- ordered Zr0.5Ti0.5O2 (space group P2/c), biaxially strained by +2% in the (010) plane, cell otherwise fixed: rigid-ion Morse (force field) strain energy 12.32 meV/atom, avg. in-plane stress (+ = tension) 7.417 GPa
- GeSiN2O (space group Cc), +1% biaxial strain parallel to (100): DFT-PBE strain energy 1.732 meV/atom, avg. in-plane stress (+ = tension) 2.350 GPa
- B4 ZnO, under uniaxial strain of +1.2% in the [0001] direction: CHGNet 0.3.0 (machine-learned potential) strain energy 0.658 meV/atom, uniaxial stress (+ tensile, − compressive) 1.412 GPa
- beta-cristobalite SiO2 (space group Fd-3m), under uniaxial strain of -1.2% in the [111] direction: DFT-PBEsol strain energy 1.606 meV/atom, uniaxial stress (+ tensile, − compressive) -2.433 GPa
- SnGa4Se7 (space group Pc), under uniaxial strain of +0.5% in the [001] direction: PET-OMAD-S (machine-learned potential) strain energy 0.092 meV/atom, uniaxial stress (+ tensile, − compressive) 0.225 GPa
- PtCuAsS2 (space group Cmc21), under uniaxial strain of -1.2% in the [010] direction: DFT (r2SCAN) strain energy 0.942 meV/atom, uniaxial stress (+ tensile, − compressive) -1.493 GPa
- In3PAsSb (space group Imm2), biaxially strained by +1.5% in the (001) plane, cell otherwise fixed: TPSS strain energy 3.685 meV/atom, avg. in-plane stress (+ = tension) 1.525 GPa
- FeCoNi (space group I4mm), -1% biaxial strain parallel to (100): SevenNet-0 (machine-learned potential) strain energy 0.977 meV/atom, avg. in-plane stress (+ = tension) -1.510 GPa
- Ba3SrNb2O9 (space group P63/mmc), under uniaxial strain of +0.75% in the [1-100] direction: PET-OMat-S (machine-learned potential) strain energy 0.358 meV/atom, uniaxial stress (+ tensile, − compressive) 0.867 GPa
- ordered Sr0.5Ca0.5O (space group R-3m), under uniaxial strain of -2.4% in the [0001] direction: MACE-MPA-0 (machine-learned potential) strain energy 4.521 meV/atom, uniaxial stress (+ tensile, − compressive) -3.765 GPa
- ordered GaTe0.5Se0.5, 2D sheet, strained +1% along both in-plane axes: DFT-PBEsol strain energy 1.418 meV/atom, avg. in-plane σ_2D (tension > 0) 0.786 N/m
- GeSi2N4 (space group R3m), under uniaxial strain of -1.2% in the [1-100] direction: GFN1-xTB (tight binding) strain energy 1.689 meV/atom, uniaxial stress (+ tensile, − compressive) -4.857 GPa
- Nb2AsP (space group Pc), -1.5% biaxial strain in the (001) plane: PET-OMat-S (machine-learned potential) strain energy 7.467 meV/atom, avg. in-plane stress (+ = tension) -4.805 GPa
- SnTe2 (space group Fd-3m), +1.5% biaxial strain in the (001) plane: PBE+D3(BJ) (remark: doubtful) strain energy 1.056 meV/atom
- Mg3Ir (space group P63/mmc), biaxially strained by +4.5% in the (0001) plane, cell otherwise fixed: PET-OMat-S (machine-learned potential) strain energy 40.80 meV/atom, avg. in-plane stress (+ = tension) 7.026 GPa
- CuAu-ordered In0.5Ga0.5Sb, applied [110]–[001] shear of +3.6%: DFT-PBEsol strain energy 3.941 meV/atom, shear stress σ_s 1.126 GPa